formula	symmetry	system	theory	result
H6LaO6P3 (010) surface	#2	HO-terminated, with H beneath	r²SCAN	Δz of surface O (positive away from the slab center) -0.28 Å; Δz of surface H (positive away from the slab center) -0.01 Å
primitive tetragonal B4Rh4Y (001) surface	-	terminated by a half-occupied layer of Y, with Rh2B2 beneath	r²SCAN	Δz of surface Y (positive away from the slab center) -0.26 Å
TaW	Imma	(001) surface, ending in W over Ta	r²SCAN	Δz of surface W (positive away from the slab center) -0.14 Å
monoclinic As2Co (100) surface	-	As-terminated, with Co beneath	r²SCAN	Δz of surface As (positive away from the slab center) -0.19 Å
Rb3SmP2S8	P21	(10-2) surface, ending in Rb over 2 S, S (out of PS2), Rb, PS (out of PS2) and P	r2SCAN+rVV10	Δz of surface Rb (positive away from the slab center) -0.26 Å
O4Y2 (010) surface	#12	YO2-terminated, with YO2 beneath	r²SCAN	Δz of surface Y (positive away from the slab center) -0.14 Å; Δz of surface O (positive away from the slab center) -0.02 Å
CoNi8 (100) surface	#139	terminated by a half-occupied layer of CoNi2, with 3 Ni beneath	r²SCAN	Δz of surface Co (positive away from the slab center) -0.14 Å; Δz of surface Ni (positive away from the slab center) -0.15 Å
Hf5Si3 (0001) surface	#193	terminated by a half-occupied layer of Hf, with Hf3Si3 beneath	r²SCAN	Δz of surface Hf (positive away from the slab center) -0.03 Å
O4RhSr2 (001) surface	#142	O-terminated, with Sr beneath	r²SCAN	Δz of surface O (positive away from the slab center) 0.00 Å
MnO7Si2Sr2 melilite (110) surface	-	terminated by a half-occupied layer of Mn, with 2 O beneath	r2SCAN+U	Δz of surface Mn (positive away from the slab center) -0.53 Å
Sc6SiS5	C2/m	(131) surface, ending in Sc6SiS5 over Sc6SiS5	r²SCAN	Δz of surface S (positive away from the slab center) 0.08 Å; Δz of surface Si (positive away from the slab center) 0.25 Å
CaO10S3 (10-1) surface	#14	terminated by a half-occupied layer of O, with a half-occupied layer of O, O, S3O2, CaO4, 2 O, CaO4, S3O2, O and 2 O beneath	r²SCAN	Δz of surface O (positive away from the slab center) -0.02 Å
AsS2Sb2 (10-1) surface	#12	S-terminated, with Sb and As beneath	r2SCAN+rVV10	Δz of surface S (positive away from the slab center) 0.00 Å
F6NbV (110) surface	#2	F-terminated, with F and F beneath	r2SCAN+U	Δz of surface F (positive away from the slab center) -0.04 Å
melilite-type Be2GeO7Y2 (101) surface	-	terminated by BeO (out of BeO2), with O (out of BeO2) and YO beneath	r²SCAN	Δz of surface O (positive away from the slab center) 0.05 Å; Δz of surface Be (positive away from the slab center) -0.16 Å
GeNiTi (210) surface	#62	Ge-terminated, with Ti beneath	r²SCAN	Δz of surface Ge (positive away from the slab center) 0.09 Å